Simulation summary

- KAlS2 (C2), neutral K interstitial, 32-atom cell: HSE06 (remark: doubtful: the moment doesn't fit the electron count, so bands are partly filled on this k-mesh) calculated largest E_g near the Fermi energy 3.832 eV, calculated E_LUMO − E_HOMO 0.000 eV, cell spin magnetic moment 0.750 μB, maximum local spin moment 0.031 μB
- Cs4FeO3 (P-1), neutral O interstitial, 32-atom cell, from the pure elements: r2SCAN defect formation energy -3.00 eV